Simulation summary

BEEF-vdW predicts that Ba5Cl2F8 in R3m (compare: mixture) has a formation energy calculated with the BEEF-vdW functional of -3.755 eV/atom, a formation energy uncertainty from the BEEF-vdW ensemble of 0.250 eV/atom, an ensemble spread of the energy of decomposition into competing phases of 10 meV per atom and an ensemble fraction with E < E(competing-phase mixture) of 0.0 %.
HSE (25% exact exchange in Si, 33% in Ge) defect energies in mass action predicts that Ga-doped Ge (10^20.15 cm⁻³) grown at 750 °C has a log10 of the hole concentration in cm⁻³ of 20.15, a base-10 logarithm of the equilibrium solubility in cm⁻³ of 20.60 and a supersaturation expressed as a chemical potential difference of -0.304 eV.